We ran r2SCAN+rVV10 on cesium sodium bismuth antimonide (Cs4Na2BiSb) in P-6m2, No. 187 and found that its average atomic basin volume of cesium from Bader analysis is 43.8 Å^3, its average atomic basin volume of sodium from Bader analysis is 14.8 Å^3, its average atomic basin volume of bismuth from Bader analysis is 76.5 Å^3 and its average atomic basin volume of antimony from Bader analysis is 74.1 Å^3. When intermetallic Fe3Ni3Rh2 in Pmmm, No. 47 is calculated with r2SCAN meta-GGA, the ε″ (interband, 3 eV) is 17 and the ε″ (interband, 5 eV) is 5.7. We ran r2SCAN meta-GGA on Sn8O5(PO4)2 in C2/m and found that its computed Eg^dir is 2.61 eV and its computed band gap including spin-orbit coupling is 2.27 eV. When BiInS2 in R-3m is calculated with r2SCAN+rVV10, the bismuth 6s occupation number per atom is 2.0, the occupied Bi 6s band centre relative to EF is -11.03 eV, the bismuth 6p occupation number per atom is 2.2, the indium 5s occupation number per atom is 1.8, the occupied In 5s band centre relative to EF is -3.60 eV and the indium 5p occupation number per atom is 1.1. We ran r2SCAN meta-GGA on sodium calcium tantalum oxide (Na2Ca2Ta3O10) in I4/mmm, No. 139 and found that its average atomic basin volume of sodium from Bader analysis is 9.5 Å^3, its average atomic basin volume of calcium from Bader analysis is 12.5 Å^3, its average atomic basin volume of tantalum from Bader analysis is 9.2 Å^3 and its average atomic basin volume of oxygen from Bader analysis is 15.0 Å^3. When CaRu2AsP in I4mm is calculated with r2SCAN meta-GGA, the mean Bader charge on calcium atoms is 1.43 e, the mean Bader charge on ruthenium atoms is -0.28 e, the mean Bader charge on arsenic atoms is -0.40 e and the mean Bader charge on phosphorus atoms is -0.46 e. When intermetallic V2RhPt5 in Pbam, No. 55 is calculated with r2SCAN meta-GGA, the vanadium 3d occupation number per atom is 3.7, the occupied V 3d band centre relative to EF is -2.23 eV, the rhodium 4d occupation number per atom is 8.2, the occupied Rh 4d band centre relative to EF is -3.06 eV, the platinum 5d occupation number per atom is 8.9 and the occupied Pt 5d band centre relative to EF is -3.98 eV. We ran r2SCAN meta-GGA on intermetallic Y2Ir3AuGa4 in P-4m2, No. 115 and found that its average atomic basin volume of yttrium from Bader analysis is 15.4 Å^3, its average atomic basin volume of iridium from Bader analysis is 24.6 Å^3, its average atomic basin volume of gold from Bader analysis is 21.6 Å^3 and its average atomic basin volume of gallium from Bader analysis is 13.8 Å^3.